* lithium silver lead iodide (LiAgPb2I6) (R3), at 2 GPa: DFT (LDA) calculated band gap 2.3 eV
* W-Ir compound W3Ir (Pm-3n), keeping the Cr3Ir lattice: DFT-PBEsol calculated band gap 0.0 eV [expt.: unstrained W3Ir (phase not stated): band gap 0 eV (a metal, no gap)]
* copper indium gallium sulfide (Cu2InGaS4) (I-4), under uniaxial strain of +1.5% in the [110] direction, other dimensions fixed: MS2 calculated band gap 0.6 eV
* AsBa6In4P7 (P1): DFT-HSE06 calculated band gap 1.8 eV
* Pb5S4Te (R-3m), (11-20) biaxial strain, ε = +1%: SOGGA calculated band gap 0.3 eV
* Ta-V-Ga compound TaV2Ga (P4/mmm): r2SCAN+rVV10 calculated band gap 0.0 eV
* W-Ir-Ni compound W6IrNi (Pm-3): DFT-HSE06 calculated band gap 0.0 eV
* GeSi3 (Cmcm): DFT-HSE06 calculated band gap 1.1 eV
* lanthanum rhodium platinum boride (LaRh2PtB) (P4/mmm): HISS calculated band gap 0.0 eV
* Zr-Ta compound ZrTa (P4/nmm), keeping the ZrMo lattice: rev-vdW-DF2 calculated band gap 0.0 eV
* Al5As2P3 (R3m): r2SCAN50 calculated band gap 4.1 eV
* TiMo2Sn (Ama2): DFT-HSE06 calculated band gap 0.0 eV
* Mg2S4TeZn3 (R3m), (0001) biaxial strain, ε = -0.75%: DFT-HSE06 calculated band gap 1.1 eV
* F2NiO2 (P-1): DD-r2SCANH calculated band gap 2.3 eV
* W-Ni-Pt compound WNiPt3 (Cm): DFT-r2SCAN calculated band gap 0.0 eV
* Hf2S3Se (Pm), -2.25% biaxial strain in the (100) plane, other dimensions held: DFT (LDA) (remark: doubtful: the gap is so narrow that the bands may be crossed or inverted) calculated band gap 0.0 eV
* Ag-Al compound Ag4Al3 (Immm), under biaxial strain of +2% in the (001) plane, other dimensions fixed: DFT-HSE06 calculated band gap 0.0 eV
* C3Ca3Se (P-6m2), ε_[0001] = -0.75%, uniaxial: rev-vdW-DF2 calculated band gap 1.1 eV
* C3NNb4 (P4/mmm), keeping the Hf4C3N lattice: HSE12 calculated band gap 0.0 eV
* wurtz-stannite CZSiS: DFT-HSE06 calculated band gap 2.7 eV [expt.: band gap 2.94 eV (orthorhombic, wurtzite-derived)]
* Bi4P2SSe3 (Cm): GW (G0W0@HSE06) (remark: doubtful: the step to a band edge, which was taken from another method's bands, may not hold here) calculated band gap 0.7 eV
* hafnium dioxide (Pca21): CAM-B3LYP calculated band gap 9.3 eV [expt.: HfO2 (phase not stated): band gap 5.5 eV]
* Hf-Pd-Cu compound Hf4PdCu (P4/mmm): DFT-HSE06 calculated band gap 0.0 eV
* yttrium gold sulfide (YAuS2) (R-3m): evGW0@r2SCAN calculated band gap 3.3 eV
* AsGa3In2Sb4 (Imm2): PBEsol0+SOC calculated band gap 0.5 eV
* Al8AsP7 (R3m): DD-RSH-CAM calculated band gap 2.1 eV
* F5Fr2NbO (I4mm), ε_[100] = -3%, uniaxial: DD-r2SCANH calculated band gap 9.2 eV
* Al2PSb (Pmc21), +1% biaxial strain in the (001) plane: rev-vdW-DF2 calculated band gap 0.8 eV
* chalcopyrite magnesium silicon nitride, (001) biaxial strain, ε = +1%: DD-RSH-CAM calculated band gap 5.7 eV [expt.: unstrained MgSiN2 (Pna21): band gap 5.6 eV (X-ray emission and absorption)]
* cesium rubidium aluminum sulfide (CsRbAl2S4) (C2), under uniaxial strain of -3% in the [010] direction, other dimensions fixed: DFT-HSE06 calculated band gap 4.5 eV
* Mo-Cu compound MoCu (P21/m), keeping the MoAg lattice: HSE12s+SOC calculated band gap 0.0 eV
* GePRu2Y (I4mm): DFT-HSE06 calculated band gap 0.0 eV